Formula, Symmetry, Case, Theory, Remark, Result
AsGa3Pt4Sr2, "C222, no. 21", "neutral vacant Ga site (4-fold site), 30-atom cell, μi = μi(pure element)", HSE06, doubtful: it includes the strain energy of another functional's geometry, formation energy E_f 0.8 eV
CNbSnTi, "P-3m1, no. 164", "neutral Ti antisite on the Nb site, 32-atom cell, μi = μi(pure element)", r2SCAN+SOC, doubtful: it includes the strain energy of another functional's geometry, formation energy E_f -0.7 eV
(100)-oriented AuNa3O2 surface, "P42/mnm, no. 136", slab thickness = 9.7 Å, HSE06, -, calculated VBM–CBM gap 2.6 eV
AgAl2Au2Ca, "P-3m1, no. 164", -, r²SCAN, -, cell length a 4.416 Å; c-axis length 7.016 Å; mass per unit volume 8.350 g/cm^3; avg. NN distance rNN 2.721 Å; shortest interatomic distance d_min 2.566 Å
Sc3SiTe2, "C2/m, no. 12", -, r²SCAN, -, heat of formation -1.2 eV/atom
MgHf4InC2, P-6m2, "Cd substituting for In, 1 in 4", r²SCAN, -, ΔV_atom/V_atom -0.053 %
(100)-oriented ErSiTi surface, "P4/nmm, no. 129", slab thickness = 4.0 Å, PBEsol, -, E_surf 1.5 J/m²
CuRb2S4Ta, "Fddd, no. 70", "neutral Ta antisite on the Cu site, 32-atom simulation cell", HSE06, -, calculated largest eigenvalue gap in the neighborhood of the Fermi level 1.737 eV; calculated energy gap between occupied and unoccupied states 1.737 eV
Ag3MnP2O8, P-1, -, HSE06, -, calculated largest eigenvalue gap in the neighborhood of the Fermi level 2.860 eV; calculated energy gap between occupied and unoccupied states 2.860 eV; largest atomic spin magnetic moment 3.491 μ_B
Sc2Fe3Ir, R-3m, "Co substituting for Fe, 1 in 12", r²SCAN, doubtful, substitution energy E_sub -0.1 eV
Co3Ag, P-6m2, "(11-20) surface, 3.9 Å film", WC, -, net magnetic moment μ 1.4 μB/atom
In6Mg2Sr, "Immm, no. 71", -, HSE06, -, electronic DOS in a window of about ±0.4 eV centered on the Fermi energy 0.294 states/eV per atom
(110)-oriented Co2Ni2Pd surface, "I4/mmm, no. 139", slab thickness = 3.6 Å, PBEsol, -, net magnetic moment μ 1.1 μB/atom
(110)-oriented La2MgO4 surface, "Cmce, no. 64", slab thickness = 12.5 Å, WC, -, valence band maximum below the vacuum level 4.6 eV
CoNi3Si4, "Pmc21, no. 26", -, r²SCAN, -, heat of formation -0.5 eV/atom
HfInRhRu, "F-43m, no. 216", "Ga substitutional on In, 1/8 substitution", r²SCAN, -, cell length a 6.395 Å; mean distance between the dopant and its 8 nearest neighbours 2.719 Å; ΔV_atom/V_atom -1.013 %
CrN, "I4/m, no. 87", "Fe substitutional on Cr, 1/12 substitution", SevenNet-l3i5 (machine-learned potential), doubtful: it relaxed to a cell whose proportions differ from the given one's by over 8%, substitution energy E_sub 0.7 eV
AuInTe3Zr, -, "thin film exposing the (010) face, roughly 8 angstroms thick, using the ordered phase's crystallographic axes, outermost indium atoms replaced by thallium", LDA, -, electronic DOS in a window of about ±0.2 eV centered on the Fermi energy 0.142 states/eV per atom
Ca3MnO6Zn, "R-3c, no. 167", "Co substitutional on Zn, 1/4 substitution", HSE06, not the ground state; doubtful, calculated largest eigenvalue gap in the neighborhood of the Fermi level 3.430 eV
Pb2CdSTe2, P-3m1, "(11-20) surface, 4.3 Å film", HSE06, -, calculated VBM–CBM gap 1.8 eV
(010)-oriented Cd3S3Te2Zn2 surface, "Cm, no. 8", slab thickness = 6.3 Å, HISS, -, valence band maximum below the vacuum level 6.4 eV
Ge6SnTe8, "R-3, no. 148", "two-dimensional (2D) nanosheet, N = 2 layers", HSEsol, -, electron affinity (EA) 5.0 eV
AgO4PZn, "I-4, no. 82", -, PBEsol, -, polycrystalline shear modulus in the Voigt-Reuss-Hill approximation 18.06 GPa; Hill-averaged Young's modulus 50.44 GPa; second-order elastic constant C11 107.0 GPa; second-order elastic constant C12 65.22 GPa; second-order elastic constant C13 73.97 GPa
(101)-oriented Pt5Zn surface, "P4/mmm, no. 123", slab thickness = 10.7 Å, vdW-DF-cx, doubtful, electronic DOS in a window of about ±0.2 eV centered on the Fermi energy 1.217 states/eV per atom
(10-10)-oriented InLaRh surface, "P-62m, no. 189", slab thickness = 6.5 Å, MS0, -, work function Φ 2.8 eV
Ag2ZnSiS4, Pmn21, "Ge substituting for Si, 1 in 4", r²SCAN, -, substitution energy E_sub 1.0 eV
FeRh4, I4/mmm, "Os substituting for Fe, 1 in 5", r²SCAN, not the ground state, substitution energy E_sub 0.3 eV
(0001)-oriented Au2Co3Ta2 surface, "R-3m, no. 166", slab thickness = 19.9 Å, PBEsol+DMFT, -, max. long-lived d moment (PM state) 0.549 μ_B; max. d-shell μ_inst 1.523 μ_B; ratio of the quasiparticle effective mass to the band mass 1.436
Ga3La2Pt4Y, "C222, no. 21", "neutral Y antisite on the La site, 30-atom simulation cell", r²SCAN, -, electronic DOS in a window of about ±0.4 eV centered on the Fermi energy 0.582 states/eV per atom
Pb4O7Br, Imm2, close pair, PBEsol, doubtful, pair interaction energy (negative = attractive) 1.000 eV
ordered W0.625Mo0.375, "R32, no. 155", -, EAM (force field), -, polycrystalline shear modulus in the Voigt-Reuss-Hill approximation 127.3 GPa; Hill-averaged Young's modulus 331.5 GPa; second-order elastic constant C11 441.7 GPa; second-order elastic constant C12 188.8 GPa; second-order elastic constant C13 209.1 GPa; second-order elastic constant C33 417.6 GPa
HfSTe, "P21/m, no. 11", "Br substitutional on S, 1/8 substitution", rVV10, -, electronic DOS in a window of about ±0.4 eV centered on the Fermi energy 0.288 states/eV per atom